Calculated properties

[ωB97X-D3(BJ)] gaseous NiCl2(AsH3)⁻, doublet, anion of: (arsine)dichloronickel: shortest Ni-Cl distance (center to ligand) = 2.225 Å, longest Ni-Cl distance (center to ligand) = 2.253 Å, Ni-As distance = 2.320 Å, smallest As-Ni-Cl angle = 95 degrees, largest As-Ni-Cl angle = 113 degrees, Cl-Ni-Cl angle = 151 degrees
[PBE0-D3(BJ)] gaseous [NiCl2]2 (remark: a ground state's spin is unsure): shortest Ni-Cl distance (centre to ligand) = 2.081 Å, longest Ni-Cl distance (centre to ligand) = 2.246 Å, intrinsic atomic orbital charge on the central Ni = 1.14 e, Bader charge on the central Ni = 1.09 e, distance between the two central atoms = 3.090 Å